compound & space group & system & theory & result \\
\hline
HfPd2Au & I4/mmm & - & DFT (PBEsol) & formation energy per atom -0.78 eV per atom \\
9R-barium ruthenate & No. 166 & +0.8% uniaxial strain along [0001] & r2SCAN meta-GGA & mean lateral strain ε_lat -0.221 % \\
tetragonal La2Rh4NiPtB2 & No. 139 & - & HSE06 hybrid DFT & formation energy per atom -0.86 eV per atom \\
tetragonal Sc6Co3NiZn2 intermetallic & No. 107 & - & DFT (PBEsol) & volume per atom 15.8 Å3/atom \\